Task: estimate the PET-OMat-S (machine-learned potential) result for SnFeCe3 (Pm-3m, #221).
Answer: Voigt–Reuss–Hill shear modulus 19.57 GPa, VRH-averaged elastic modulus E 53.02 GPa, elastic constant C11 74.72 GPa, elastic constant C12 53.66 GPa, elastic constant C44 29.61 GPa and polycrystalline Poisson's ratio ν (Hill average) 0.354

Q: What does PET-OMAD-S (machine-learned potential) give for TaScP2 (P4/mmm, #123)?
A: The Voigt–Reuss–Hill shear modulus is 62.36 GPa, the VRH-averaged elastic modulus E is 163.0 GPa, the elastic constant C11 is 215.6 GPa, the elastic constant C12 is 157.8 GPa, the elastic constant C13 is 42.52 GPa and the elastic constant C33 is 350.8 GPa.

Q: What does SevenNet-0 (machine-learned potential) give for Pd2HfMg (Fm-3m, #225)?
A: The Voigt–Reuss–Hill shear modulus is 14.59 GPa, the VRH-averaged elastic modulus E is 42.12 GPa, the elastic constant C11 is 129.6 GPa, the elastic constant C12 is 121.8 GPa, the elastic constant C44 is 32.25 GPa and the polycrystalline Poisson's ratio ν (Hill average) is 0.444.

Task: estimate the r2SCAN meta-GGA result for SnBaO3 (R-3, #148).
Answer: Voigt–Reuss–Hill shear modulus 39.99 GPa, VRH-averaged elastic modulus E 106.4 GPa, elastic constant C11 198.2 GPa, elastic constant C12 106.7 GPa and elastic constant C13 61.44 GPa
In experiments on SnBaO3 (Pm-3m), the Young's modulus is 244 GPa (ceramic, 298 K, 95% dense). In experiments on SnBaO3 (cubic, Pm-3m), the shear modulus is 99.9 GPa (ceramic, 298 K, about 95% dense).

Task: estimate the MACE-MPA-0 (machine-learned potential) result for MgHg3Te4 (P-43m).
Answer: Voigt–Reuss–Hill shear modulus 14.02 GPa, VRH-averaged elastic modulus E 37.28 GPa, elastic constant C11 47.64 GPa, elastic constant C12 30.76 GPa, elastic constant C44 19.70 GPa and polycrystalline Poisson's ratio ν (Hill average) 0.329

Q: What does PET-OMat-S (machine-learned potential) give for Co2PtAl5 (I4/mmm, #139)?
A: The Voigt–Reuss–Hill shear modulus is 62.34 GPa, the VRH-averaged elastic modulus E is 163.5 GPa, the elastic constant C11 is 252.4 GPa, the elastic constant C12 is 90.74 GPa, the elastic constant C13 is 114.5 GPa and the elastic constant C33 is 171.0 GPa.

Q: What does SevenNet-l3i5 (machine-learned potential) give for NiCo2Mo (I-4m2, #119)?
A: The Voigt–Reuss–Hill shear modulus is 94.47 GPa, the VRH-averaged elastic modulus E is 254.2 GPa, the elastic constant C11 is 332.9 GPa, the elastic constant C12 is 256.9 GPa, the elastic constant C13 is 228.4 GPa and the elastic constant C33 is 372.8 GPa.

Task: estimate the PET-OMat-S+D3(BJ) (machine-learned potential) result for Mg2SnZnSe4 (C2/m).
Answer: Voigt–Reuss–Hill shear modulus 34.82 GPa, VRH-averaged elastic modulus E 88.14 GPa, polycrystalline Poisson's ratio ν (Hill average) 0.265, polycrystalline longitudinal sound velocity 4.523 km/s, v_t (polycrystal) 2.556 km/s and Debye temperature (elastic) 305.0 K

Q: What does r2SCAN meta-GGA give for Li2YScSe4 (P2/m)?
A: The Voigt–Reuss–Hill shear modulus is 30.43 GPa, the VRH-averaged elastic modulus E is 75.19 GPa, the polycrystalline Poisson's ratio ν (Hill average) is 0.235, the polycrystalline longitudinal sound velocity is 4.479 km/s and the v_t (polycrystal) is 2.635 km/s.

Q: What does PET-OMat-S (machine-learned potential) give for Hf3Cr2C2N3 (I4mm)?
A: The Voigt–Reuss–Hill shear modulus is 136.0 GPa, the VRH-averaged elastic modulus E is 341.3 GPa, the elastic constant C11 is 424.2 GPa, the elastic constant C12 is 158.8 GPa, the elastic constant C13 is 119.0 GPa and the elastic constant C33 is 445.7 GPa.

Q: What does SevenNet-0 (machine-learned potential) give for Na6K3SbAs2O12 (I222, #23)?
A: The Voigt–Reuss–Hill shear modulus is 16.27 GPa, the VRH-averaged elastic modulus E is 42.34 GPa, the polycrystalline Poisson's ratio ν (Hill average) is 0.301, the polycrystalline longitudinal sound velocity is 4.341 km/s, the v_t (polycrystal) is 2.315 km/s and the Debye temperature (elastic) is 303.1 K.

Task: estimate the MACE-MPA-0 (machine-learned potential) result for ordered TaRuSi0.5Ge0.5 (Pm, #6).
Answer: Voigt–Reuss–Hill shear modulus 64.82 GPa, VRH-averaged elastic modulus E 173.2 GPa, polycrystalline Poisson's ratio ν (Hill average) 0.336, polycrystalline longitudinal sound velocity 4.693 km/s, v_t (polycrystal) 2.333 km/s and Debye temperature (elastic) 313.0 K

Task: estimate the MACE-MPA-0 (machine-learned potential) result for CoRuMo (Amm2, #38).
Answer: Voigt–Reuss–Hill shear modulus 97.44 GPa, VRH-averaged elastic modulus E 261.3 GPa, polycrystalline Poisson's ratio ν (Hill average) 0.341, polycrystalline longitudinal sound velocity 6.175 km/s, v_t (polycrystal) 3.035 km/s and Debye temperature (elastic) 427.3 K

Q: What does PET-MAD-S 1.6+D3(BJ) (machine-learned potential) give for SnZrBa2O6 (P4/mmm, #123)?
A: The Voigt–Reuss–Hill shear modulus is 103.7 GPa, the VRH-averaged elastic modulus E is 254.8 GPa, the elastic constant C11 is 311.0 GPa, the elastic constant C12 is 75.74 GPa, the elastic constant C13 is 78.85 GPa and the elastic constant C33 is 319.7 GPa.

Task: estimate the SevenNet-l3i5 (machine-learned potential) result for Mg5FeY3 (P-62m, #189) (remark: not the ground state; doubtful: it relaxed to a cell whose proportions differ from the given one's by over 8%).
Answer: Voigt–Reuss–Hill shear modulus 17.30 GPa, VRH-averaged elastic modulus E 46.07 GPa, elastic constant C11 63.75 GPa, elastic constant C12 33.41 GPa, elastic constant C13 38.71 GPa and elastic constant C33 61.44 GPa

Task: estimate the GFN1-xTB (tight binding) result for ordered Al0.875Ga0.125P0.25As0.75 (Pmm2, #25).
Answer: Voigt–Reuss–Hill shear modulus 30.94 GPa, VRH-averaged elastic modulus E 80.32 GPa, polycrystalline Poisson's ratio ν (Hill average) 0.298, empirically predicted hardness H_V 4.673 GPa, polycrystalline longitudinal sound velocity 5.412 km/s and v_t (polycrystal) 2.904 km/s

Q: What does MACE-MPA-0 (machine-learned potential) give for Cd3Ir2Sc3 (P-62m, #189)?
A: The Voigt–Reuss–Hill shear modulus is 37.98 GPa, the VRH-averaged elastic modulus E is 100.2 GPa, the elastic constant C11 is 157.0 GPa, the elastic constant C12 is 72.13 GPa, the elastic constant C13 is 64.68 GPa and the elastic constant C33 is 123.4 GPa.

Q: What does MACE-MPA-0 (machine-learned potential) give for TaNbO5 (P4/nmm)?
A: The Voigt–Reuss–Hill shear modulus is 38.31 GPa, the VRH-averaged elastic modulus E is 101.2 GPa, the elastic constant C11 is 186.2 GPa, the elastic constant C12 is 99.04 GPa, the elastic constant C13 is 62.99 GPa and the elastic constant C33 is 96.57 GPa.

Task: estimate the PET-OMat-S (machine-learned potential) result for scheelite-type WPbO4 (I41/a, #88).
Answer: Voigt–Reuss–Hill shear modulus 22.08 GPa, VRH-averaged elastic modulus E 59.58 GPa, elastic constant C11 101.0 GPa, elastic constant C12 61.08 GPa, elastic constant C13 47.06 GPa and elastic constant C33 85.96 GPa

Q: What does r²SCAN+rVV10 give for SnTiS2Se2 (P-3m1, #164)?
A: The Voigt–Reuss–Hill shear modulus is 21.70 GPa, the VRH-averaged elastic modulus E is 54.27 GPa, the elastic constant C11 is 128.4 GPa, the elastic constant C12 is 31.17 GPa and the elastic constant C13 is 11.16 GPa.

Task: estimate the PET-OMat-S (machine-learned potential) result for CrLaB4 (Cmmm, #65).
Answer: Voigt–Reuss–Hill shear modulus 152.4 GPa, VRH-averaged elastic modulus E 354.7 GPa, polycrystalline Poisson's ratio ν (Hill average) 0.164, polycrystalline longitudinal sound velocity 7.963 km/s, v_t (polycrystal) 5.048 km/s and Debye temperature (elastic) 747.0 K

Q: What does PET-OMat-S (machine-learned potential) give for PdIrMnTi (P42/mmc, #131)?
A: The Voigt–Reuss–Hill shear modulus is 81.40 GPa, the VRH-averaged elastic modulus E is 207.1 GPa, the elastic constant C11 is 212.8 GPa, the elastic constant C12 is 88.41 GPa, the elastic constant C13 is 128.8 GPa and the elastic constant C33 is 278.6 GPa.

Q: What does MEAM (force field) give for MnFe2Co2 (Fmm2)?
A: The Voigt–Reuss–Hill shear modulus is 63.32 GPa, the VRH-averaged elastic modulus E is 170.8 GPa, the polycrystalline Poisson's ratio ν (Hill average) is 0.349, the polycrystalline longitudinal sound velocity is 5.771 km/s, the v_t (polycrystal) is 2.780 km/s and the Debye temperature (elastic) is 411.8 K.

Task: estimate the SevenNet-l3i5 (machine-learned potential) result for PbCoRh2 (I4/mmm, #139).
Answer: Voigt–Reuss–Hill shear modulus 41.70 GPa, VRH-averaged elastic modulus E 115.0 GPa, elastic constant C11 205.2 GPa, elastic constant C12 115.4 GPa, elastic constant C13 146.8 GPa and elastic constant C33 212.6 GPa

Task: estimate the PET-OMat-S (machine-learned potential) result for GaFe (Pm-3m, #221).
Answer: Voigt–Reuss–Hill shear modulus 56.11 GPa, VRH-averaged elastic modulus E 151.2 GPa, elastic constant C11 199.5 GPa, elastic constant C12 148.3 GPa, elastic constant C44 94.24 GPa and polycrystalline Poisson's ratio ν (Hill average) 0.348

Q: What does MACE-MPA-0 (machine-learned potential) give for NiPt4Ag5 (Pmmm, #47)?
A: The Voigt–Reuss–Hill shear modulus is 38.55 GPa, the VRH-averaged elastic modulus E is 105.5 GPa, the polycrystalline Poisson's ratio ν (Hill average) is 0.368, the polycrystalline longitudinal sound velocity is 3.620 km/s, the v_t (polycrystal) is 1.653 km/s and the Debye temperature (elastic) is 219.1 K.

Q: What does PET-OMat-S (machine-learned potential) give for In2Ni3As (R-3m)?
A: The Voigt–Reuss–Hill shear modulus is 18.40 GPa, the VRH-averaged elastic modulus E is 52.37 GPa, the elastic constant C11 is 136.9 GPa, the elastic constant C12 is 97.24 GPa, the elastic constant C13 is 86.42 GPa and the elastic constant C33 is 221.7 GPa.

Task: estimate the Stillinger-Weber (force field) result for Hg6S5Se (P31m, #157).
Answer: Voigt–Reuss–Hill shear modulus 23.23 GPa, VRH-averaged elastic modulus E 62.29 GPa, elastic constant C11 98.05 GPa, elastic constant C12 51.36 GPa, elastic constant C13 46.53 GPa and elastic constant C33 102.8 GPa

Q: What does PET-OMat-S (machine-learned potential) give for Ag2BaSbSi (I4mm, #107)?
A: The Voigt–Reuss–Hill shear modulus is 27.59 GPa, the VRH-averaged elastic modulus E is 70.71 GPa, the elastic constant C11 is 89.79 GPa, the elastic constant C12 is 25.22 GPa, the elastic constant C13 is 43.18 GPa and the elastic constant C33 is 83.54 GPa.

Q: What does MACE-MPA-0 (machine-learned potential) give for Fe2Se3 (R-3, #148)?
A: The Voigt–Reuss–Hill shear modulus is 29.58 GPa, the VRH-averaged elastic modulus E is 69.49 GPa, the elastic constant C11 is 83.06 GPa, the elastic constant C12 is 14.74 GPa, the elastic constant C13 is 21.22 GPa and the elastic constant C33 is 47.54 GPa.

Task: estimate the rVV10 result for C2H12F6N6Ti (C2/m).
Answer: Voigt–Reuss–Hill shear modulus 6.42 GPa, VRH-averaged elastic modulus E 17.53 GPa and polycrystalline Poisson's ratio ν (Hill average) 0.365

Q: What does MACE-MPA-0 (machine-learned potential) give for ZrPt8 (I4/mmm, #139)?
A: The Voigt–Reuss–Hill shear modulus is 74.17 GPa, the VRH-averaged elastic modulus E is 201.7 GPa, the elastic constant C11 is 350.2 GPa, the elastic constant C12 is 167.9 GPa, the elastic constant C13 is 204.7 GPa and the elastic constant C33 is 305.8 GPa.